First-principles data

r2SCAN meta-GGA gives CsKHfO3 [Cmcm] an electron band mass of 0.46 m0.